First-principles data

PBEsol gives MgBeZn2Se4 in P3m1 a directionally averaged hole effective mass (harmonic mean) of 0.382 m_e, a VRH shear modulus G of 25.02 GPa, a Young's modulus (Voigt–Reuss–Hill average) of 66.11 GPa, an elastic stiffness constant C$_{11}$ of 95.54 GPa and an elastic stiffness constant C$_{12}$ of 45.22 GPa.
r2SCAN gives Ta2NbSi in Ama2 (-1% biaxial strain in the (010) plane) a largest Nb–ligand distance in the first coordination shell of 3.131 Å and an out-of-plane strain ε$_⊥$ for the (010) orientation of 0.963 %.
SOGGA11-X predicts that LaAgF4 in P4/mmm has a calculated bandgap of 6.79 eV.
r2SCAN predicts that CoRuAu2 in I-4m2 (on the lattice of RuRhAu2) (remark: without LO-TO splitting) has a highest phonon wavenumber at q = 0 (without LO–TO splitting) of 176 1/cm.